Calculated properties

## AgCuCl2 (No. 160)
PET-OMAD-S (machine-learned potential) results
shear modulus (Hill average): 5.90 GPa
Young's modulus (Hill average): 16.99 GPa
elastic constant C11: 48.48 GPa
elastic constant C12: 37.39 GPa
elastic constant C13: 46.73 GPa
elastic constant C33: 88.02 GPa

## Ba2ZrSnO6 (No. 123)
DFT-r2SCAN results
remark: doubtful: it includes the strain energy of another functional's geometry
formation energy: -3.1 eV/atom

## ScAlAs2 (No. 156), at 4 GPa
HSEsol results
theoretical band gap: 2.2 eV

## ordered WS0.75Se1.25 (No. 8), Cm order with 40% unlike pairs
PBE0@PBE results
theoretical smallest direct gap: 2.506 eV